crystal & symmetry & case & functional & remark & minimum distance from Y to its nearest neighbors [Å] & maximum distance from Y to its first-shell neighbors [Å] \\
\hline
fergusonite YNbO4 & C2/c & - & PBEsol & - & 2.294 & 2.403 \\
LaYAl2O6 & R32 & -2% biaxial strain in the (10-10) plane & PBEsol & doubtful: the cells may differ in a second way, such as a distortion that only some of them made, so their differences needn't come from the stated change & 2.285 & 2.309 \\
monoclinic Sc3Y2N5 & #12 & - & PBEsol & - & 2.316 & 2.392 \\
monoclinic LuYSi2O7 & #12 & - & r²SCAN & - & 2.241 & 2.334 \\
monoclinic LuYLa2O6 & #6 & - & PBE & - & 2.219 & 2.752 \\